DFT results

In₃GaAs₃Sb (space group R3m, #160) by r2SCAN meta-GGA → cell volume per atom 28.6 A^3/atom